Calculated properties

formula & space group & functional & result \\
\hline
K2Ti2Sn2O7 & P-3m1 & r2SCAN+SOC & valence spin splitting 0.00 meV; valence spin splitting coefficient α 0.00 eV Å; conduction spin splitting 0.00 meV; conduction spin splitting coefficient α 0.00 eV Å \\
AgBr$_8$KSc$_2$ & P2/m & r2SCAN+SOC & valence spin splitting 0.00 meV; valence spin splitting coefficient α 0.00 eV Å; conduction spin splitting 0.00 meV; conduction spin splitting coefficient α 0.00 eV Å \\
LaYCl6 & R-3 & r2SCAN+SOC & valence spin splitting 0.00 meV; valence spin splitting coefficient α 0.00 eV Å; conduction spin splitting 0.00 meV; conduction spin splitting coefficient α 0.00 eV Å \\
F$_5$Rb$_4$Tl & I4 & r2SCAN+SOC & valence spin splitting 0.00 meV; conduction spin splitting 28 meV; conduction spin splitting coefficient α 0.13 eV Å \\
Cd$_2$PbRb$_2$Te$_4$ & C2/m & r2SCAN+SOC & valence spin splitting 0.00 meV; valence spin splitting coefficient α 0.00 eV Å; conduction spin splitting 0.00 meV; conduction spin splitting coefficient α 0.00 eV Å \\
C$_{13}$H$_{19}$ClO$_4$ & P2$_1$ & r2SCAN+SOC & valence spin splitting 2 meV; conduction spin splitting 0.00 meV \\
AsGa$_2$S$_4$ & P4/nnc & r2SCAN+SOC & valence spin splitting 0.00 meV; valence spin splitting coefficient α 0.00 eV Å; conduction spin splitting 0.00 meV; conduction spin splitting coefficient α 0.00 eV Å \\
C$_{22}$H$_{20}$N$_6$O$_{10}$Zn & P-1 & r2SCAN+SOC & valence spin splitting 0.00 meV; valence spin splitting coefficient α 0.00 eV Å; conduction spin splitting 0.00 meV; conduction spin splitting coefficient α 0.00 eV Å \\
CeGe2O6 & C2/c & r2SCAN+SOC & valence spin splitting 0.00 meV; valence spin splitting coefficient α 0.00 eV Å; conduction spin splitting 0.00 meV; conduction spin splitting coefficient α 0.00 eV Å \\
Sr5Sn2Te2 & Cmce & r2SCAN+SOC & valence spin splitting 0.00 meV; valence spin splitting coefficient α 0.00 eV Å; conduction spin splitting 0.00 meV; conduction spin splitting coefficient α 0.00 eV Å \\
F$_5$V & P2$_1$2$_1$2$_1$ & r2SCAN+SOC & valence spin splitting 10 meV; conduction spin splitting 1 meV \\
calcium titanate-type Al$_2$MgO$_4$ & - & r2SCAN+SOC & valence spin splitting 0.00 meV; valence spin splitting coefficient α 0.00 eV Å; conduction spin splitting 0.00 meV; conduction spin splitting coefficient α 0.00 eV Å \\
Cl$_6$Rb$_4$Sr & R-3c & r2SCAN+SOC & valence spin splitting 0.00 meV; valence spin splitting coefficient α 0.00 eV Å; conduction spin splitting 0.00 meV; conduction spin splitting coefficient α 0.00 eV Å \\
I$_2$Li$_5$S$_3$Sb & Pnnm & r2SCAN+SOC & valence spin splitting 0.00 meV; valence spin splitting coefficient α 0.00 eV Å; conduction spin splitting 0.00 meV; conduction spin splitting coefficient α 0.00 eV Å \\
AsCl$_{15}$Zr$_6$ & Im-3m & r2SCAN+SOC & valence spin splitting 0.00 meV; valence spin splitting coefficient α 0.00 eV Å; conduction spin splitting 0.00 meV; conduction spin splitting coefficient α 0.00 eV Å \\
AsMgNTh & R-3m & r2SCAN+SOC & valence spin splitting 0.00 meV; valence spin splitting coefficient α 0.00 eV Å; conduction spin splitting 0.00 meV; conduction spin splitting coefficient α 0.00 eV Å \\
BrCl$_3$Ti & Pmn2$_1$ & r2SCAN+SOC & valence spin splitting 0.00 meV; valence spin splitting coefficient α 0.08 eV Å; conduction spin splitting 0.00 meV \\
CsLu2Cu3Se5 & Cmcm & r2SCAN+SOC & valence spin splitting 0.00 meV; valence spin splitting coefficient α 0.00 eV Å; conduction spin splitting 0.00 meV; conduction spin splitting coefficient α 0.00 eV Å \\
C$_{15}$H$_{12}$N$_4$ & P-1 & r2SCAN+SOC & valence spin splitting 0.00 meV; valence spin splitting coefficient α 0.00 eV Å; conduction spin splitting 0.00 meV; conduction spin splitting coefficient α 0.00 eV Å \\
AgGaSiSe4 & I-4 & r2SCAN+SOC & valence spin splitting 22 meV; conduction spin splitting 0.00 meV \\
Ca2Al3O6F & P-1 & r2SCAN+SOC & valence spin splitting 0.00 meV; valence spin splitting coefficient α 0.00 eV Å; conduction spin splitting 0.00 meV; conduction spin splitting coefficient α 0.00 eV Å \\
C$_8$H$_{14}$N$_2$O$_7$S$_2$ & P2/c & r2SCAN+SOC & valence spin splitting 0.00 meV; valence spin splitting coefficient α 0.00 eV Å; conduction spin splitting 0.00 meV; conduction spin splitting coefficient α 0.00 eV Å \\
C$_{12}$H$_{13}$N$_3$O$_3$ & P-1 & r2SCAN+SOC & valence spin splitting 0.00 meV; valence spin splitting coefficient α 0.00 eV Å; conduction spin splitting 0.00 meV; conduction spin splitting coefficient α 0.00 eV Å \\
C4H7NO4 & C2/c & r2SCAN+SOC & valence spin splitting 0.00 meV; valence spin splitting coefficient α 0.00 eV Å; conduction spin splitting 0.00 meV; conduction spin splitting coefficient α 0.00 eV Å \\